An N atom (in C6H18HfN3; bonded to 2 C and Hf; one of 3 alike) of the adsorbed product of the step S-H* + Hf(NMe2)4 → S-Hf(NMe2)3* + HNMe2 on Ge(100)-(2×1), with one SH and one H on each dimer, and every SH on the same side of the row (coverage 0.78 per nm²) was studied in r2SCAN+rVV10 (remark: the product may have lower forms), where its shortest bond length N-C equals 1.44 Å, its longest bond length N-C equals 1.45 Å, its bond length N-Hf equals 2.00 Å and its height above the adsorbate-free surface's top heavy atom equals 3.1 Å.
Within r2SCAN + T-matrix and Boltzmann transport, zinc at a substitutional site in diamond (carbon) (1×10^20 uncharged defects per cm³, each with 2 unpaired electrons) (remark: this method missed its lab check; leaves out scattering by the defect's spin or reorientation; rough, as its spin state depends on the k-points) is found to have a mean phonon-defect scattering rate (4 THz) of 510 ns⁻¹, a mean phonon-defect scattering rate (6 THz) of 100 ns⁻¹, a mean phonon-defect scattering rate (8 THz) of 330 ns⁻¹, a mean phonon-defect scattering rate (12 THz) of 300 ns⁻¹, a mean phonon-defect scattering rate (16 THz) of 160 ns⁻¹ and a mean phonon-defect scattering rate (24 THz) of 130 ns⁻¹.
Within hybrid DFT (HSE06), a fluorine interstitial adjacent to substitutional lithium on the gallium site in wurtzite gallium mononitride (M_tot = 1 μ_B at q = -2, M_tot = 0 μ_B at q = -3) (remark: the pair isn't bound at some charges; from an extrapolated curve; such barriers missed their lab check, and real ones can be far lower) is found to have a classical capture barrier from the configuration-coordinate curves (hole capture at charge -3) of 0.79 eV.
Within HSE06 ΔSCF on r2SCAN+rVV10 geometries, a surface O atom (bonded to H and 2 Zr; donating an H bond to Cl; 0.3 Å below the adsorbate-free surface's top heavy atom) beside intact adsorbed BCl3 on (-111)-oriented monoclinic ZrO₂ after surface hydroxylation (4.5 × 10¹⁴ OH/cm² in bridging sites) (adsorbed at an areal density of 0.75/nm²) (remark: its lab check passed, but had no case like this; a bond of the surface opens) is found to have a core-level O 1s binding energy (from the vacuum level of the adsorbate-free surface, calibrated to one measured line) of 535.58 eV and a core-level O 1s binding-energy shift (relative to the substrate's own line) of 0.94 eV.